DFT results

| crystal | space group | case | functional | result |
|---|---|---|---|---|
| Re2SSe3 | P3m1 | on the lattice of W2SSe3 | r2SCAN | electronic density of states near the Fermi level (within about 0.2 eV) 0.826 states/eV per atom |
| W$_3$Re | Pm$\bar{3}$n | biaxially strained by -3% in the (001) plane | PBEsol | volume 15 Å3/atom |
| Ag$_3$AsSe$_3$ | R3c | biaxially strained by +1% in the (0001) plane | PET-OMAD-S (machine-learned potential) | E(ε) − E(0) 0.722 meV per atom; avg. in-plane stress (+ = tension) 0.548 GPa |
| TaS$_2$ | - | 2D slab | PET-OMat-S (machine-learned potential) | highest Γ-point phonon frequency of the simulation cell 364.7 1/cm |